Simulation summary

Na2LiAu3 (P63/mmc), Ag substitutional on Na, 1/12 substitution by GGA-PBEsol → ΔE_sub 0.64 eV
TiCoSi (P-62m), Hf substitutional on Ti, 1/9 substitution by PET-OMAD-S (machine-learned potential) → ΔE_sub 0.08 eV
TaWMoP3 (R3), vanadium substitutional on Ta, 1/4 substitution by r²SCAN → ΔE_sub 0.07 eV
D019 MoIr3, Mn substitutional on Mo, 1/6 substitution by PET-OMat-S (machine-learned potential) → ΔE_sub 0.57 eV